Calculated properties

[SOGGA] tetragonal Ti8Al (I4/mmm, No. 139), Ta_Ti defect (next to 2 Al and 10 Ti), substitution level 1/24 (remark: doubtful: it includes the strain energy of another functional's geometry): substitutional energy = 0.18 eV